{"compound": "YRh2Ga2", "space_group": "P4/nmm", "system": "(100) surface, 6.3 Å film", "method": "LDA", "remark": "doubtful: it includes the strain energy of another functional's geometry", "surface formation energy [J/m^2]": 1.8}
{"compound": "hexagonal Pd₂AuZn₆", "space_group": "#189", "system": "(101̄0)-oriented surface, 6.4 Å thick", "method": "r²SCAN", "average nearest-neighbour interatomic distance [Å]": 2.601, "vertical distance between the film's topmost and bottommost nuclei [Å]": 4.794, "minimum interatomic distance [Å]": 2.520}
{"compound": "tetragonal TiPd₂", "space_group": "#139", "system": "(001)-oriented surface, 4.3 Å thick", "method": "r²SCAN+SOC", "electron work function [eV]": 4.7}
{"compound": "wolframite-type scandium tantalate", "system": "substitutional lead on the scandium site, 1 out of 4", "method": "HSE", "computed largest gap near EF [eV]": 2.758, "computed HOMO-LUMO gap [eV]": 0.000}